Simulation summary

At the HSE06 on r2SCAN geometries level, a Ga atom (bonded to 5 O; 3.39 Å from the defect) at interstitial H (charge -1; as H on metal; nearest metals Ga at 1.7 Å, Zn at 1.7 Å, Ga at 3.0 Å, In at 3.3 Å and Ga at 3.4 Å) in amorphous-phase InGaZnO4 (remark: such values missed their lab check; a learned potential made the glass; the structure isn't a minimum in HSE06; usually not the lowest form at this charge) shows a quadrupole interaction constant C_Q of the ⁷¹Ga nucleus of 25.8 MHz.